Computed values

transition-state theory on rev-vdW-DF2//r2SCAN+rVV10 gives SnCl4 adsorbed on amorphous HfO2 with 6.7 OH per 100 Å² of surface (1.19 nm² cell) (remark: not checked against measurements; one patch of a glass that a learned potential made) an activation energy for molecular desorption from the Arrhenius equation at 250 °C of 1.63 eV, a log10 of the rate constant for non-dissociative desorption in s⁻¹ at 150 °C of -1.5, a log10 of the rate constant for non-dissociative desorption in s⁻¹ at 250 °C of 2.2, a log10 of the rate constant for non-dissociative desorption in s⁻¹ at 350 °C of 4.7 and a log10 of the rate constant for non-dissociative desorption in s⁻¹ at 450 °C of 6.5.

HISS predicts that Ir at an interstitial site (Ir_{i}) in β-silicon nitride (net spin 1 μB at charge +2 and 2 μB at charge +1) has a mass-weighted atomic displacement between the relaxed +2 and +1 charge states of 1.86 amu^½ Å and a max. atomic displacement, +2/+1 of 0.20 Å.

RPBE on rescaled r2SCAN geometries gives O trapped at a vacancy of Ti in TiAl in P4/mmm (O next to 2 Al and 3 Ti) (remark: not checked against measurements; run without spin, though r2SCAN would give the crystal moments) a vacancy trapping energy of interstitial oxygen neglecting zero-point energy (positive when trapping is favorable) of 0.45 eV and an O–vacancy binding energy (relative to interstitial O, positive for attraction, with r2SCAN ZPE correction) of 0.47 eV.

LAK predicts that oxygen vacancy in TiN(001)/a-ZrO2/TiN(001) stack with oxygen content raised by 5.2 atoms per nm² (6.0 Å from the electrode's outer plane at interface 1, in the amorphous ZrO2, at a site bonded to 3 Zr, 8.6×10¹³ per cm²) (remark: one site in one model; the defect moves or rebonds away from this site; includes another atom's leaving its site; includes a wider rearrangement of the stack; a lone defect's would differ; not checked against measurements) has a defect formation energy at the electrode Fermi level, referenced to O2 molecules of 4.02 eV, a scavenging energy of this site's O into the electrode onto an inner N site, the displaced N moving towards or into the interface (negative if favorable) of 4.06 eV, an O scavenging energy with this site's O substituting at an already empty N site in the electrode (negative = energy gain) of -0.59 eV and an interface segregation energy of O from this site, nearer interface (negative if favourable) of 3.04 eV.

optB88-vdW//rev-vdW-DF2 predicts that adsorbed SiOH on Si-terminated tetragonal MoSi2(112) (remark: the same calculation in rev-vdW-DF2 missed its lab check; the surface itself rearranges) has a formation energy referenced to gas-phase H2O, SiH4 and H2 of -0.85 eV.

PBEsol on HSE06 geometries predicts that interstitial Cd in diamond cubic Si in Fd-3m (charge +1, spin 1/2, about Td symmetry, nucleus: Si with 4 Si at 2.35 to 2.36 Å, 4.72 Å from the atom with the most spin, mean of 4 alike) (remark: this charge is never the stable one; probably depends on the cell's size; the isotropic part lacks core polarization) has an A_iso(²⁹Si) of -21.1 MHz and an axial spin-dipolar term b of the ²⁹Si A-tensor (A∥ = a_iso + 2b) of -0.22 MHz.

ωB97M-V//r2SCAN+rVV10 gives HF adsorbed on bare monoclinic ZrO2(001) (coverage 0.93 per nm², reacted: split into F (on Zr) and H (on O), 1 F-H bond opened) (remark: not checked against measurements; the surface is metastable, as it has a lower form) a reactive adsorption energy from the gas (negative if exothermic) of -3.09 eV.

DD-PBE0 on HSE06 geometries predicts that a Li atom occupying a Zn lattice site (LiZn) in InGaZnO4 (IGZO) in P2/m, #10 (Ga and Zn ordered in rows, charge +1, spin 1, about C1 symmetry, nucleus: O with 1 Ga at 1.91 Å, 1 Li at 1.97 Å and 1 Zn at 2.03 Å, with the most spin, mean of 2 alike) has an isotropic ¹⁷O HFCC of -25.3 MHz, a ¹⁷O dipolar hyperfine coupling T (A∥ = a_iso + 2T) of -62.4 MHz, an electric quadrupole interaction constant eQV_zz/h of O-17 of -13.0 MHz and a ∫(ρ↑ − ρ↓) dV over the atom's Voronoi cell of 0.819 electrons.

DD-PBE0 predicts that O at an interstitial site in amorphous In-Zn oxide (In:Zn = 2:1 at. ratio) (at a site where it rests at charge 0 as a peroxide ion, with O bonded to Zn at 2.08 Å, In at 2.18 Å, In at 2.44 Å, and O bonded to In at 2.26 Å, In at 2.27 Å, Fermi level at the conduction band minimum, against ½O2) (remark: a learned potential made the glass; not checked against measurements, and a related check on crystals missed; one site in one model) has a defect formation energy E^f[X^q] for q = 0 of 1.19 eV.

r2SCAN + Boltzmann transport predicts that CrB-type yttrium monosilicide (remark: this method missed its lab check) has a phonon-limited electrical resistivity along a at 295 K of 71.3 μΩ cm, a phonon-limited electrical resistivity along b at 295 K of 37.0 μΩ cm, a ρph along the c axis at 295 K of 11.7 μΩ cm and a phonon-limited electrical resistivity at 295 K, averaged over directions of 23.8 μΩ cm.

r2SCAN on r2SCAN+rVV10 geometries gives 2H-WSe2 (P63/mmc) with P on 1.56% of the Se sites (5.0×10²⁰ cm⁻³) (bulk layered crystal, periodic array of neutral dopants, at the undoped r2SCAN+rVV10 lattice, no spin-orbit coupling) (remark: not checked against measurements) a depth of EF below the valence-band edge for rigid undoped-host bands with the same hole count of 0.258 eV and a D(EF) for rigid bands of the pure host at matched hole density of 4.2e+21 per eV per cm³.

PBEsol on rescaled r2SCAN geometries predicts that a free-standing (100) slab, 3.04 nm thick, of Rh (rhodium) in Fm-3m, #225 (16 atomic layers, 300 K, current along [011]) (remark: not checked against measurements) has a ballistic electrical conductance per unit width with a rigid -0.2 eV shift of the Fermi level of 69.3 G₀/nm, a ballistic electrical conductance per unit width with a rigid -0.1 eV shift of the Fermi level of 70.1 G₀/nm, a ballistic electrical conductance per unit width with a rigid +0.1 eV shift of the Fermi level of 71.7 G₀/nm and a ballistic electrical conductance per unit width with a rigid +0.2 eV shift of the Fermi level of 72.8 G₀/nm.